{"compound": "Sc₄Co₃RuC₈", "space_group": "I4̄2m, #121", "method": "r2SCAN", "computed bandgap [eV]": 0.00}
{"compound": "Pt2GeSi", "space_group": "Pmc21", "system": "(010) surface, 12.0 Å film", "method": "HSE06", "computed bandgap [eV]": 0.00}